DFT results

Task: estimate the r2SCAN result for MgZr₃N₄ (I4/mmm).
Answer: volume 12 Å³/atom